CdHg₃Sn₄S₄ (Cm, #8) / r²SCAN (remark: doubtful: it includes the strain energy of another functional's geometry) / energy of mixing ΔE_mix (reference states: HgSnS and CdSnS, both in space group P21/m): 6.303 meV atom⁻¹